Simulation summary

RaSrO2 [R-3m, rhombohedral] by r²SCAN -> n-type DOS effective mass 1.2 m_e, effective density of states at the conduction band edge at 300 K 3.4e+19 per cm³, spacing of the two lowest CBs 3.18 eV, hole eff. mass 2.2 m_e, hole density-of-states effective mass 7.0 m_e, valence band effective density of states Nv at 300 K 4.6e+20 per cm³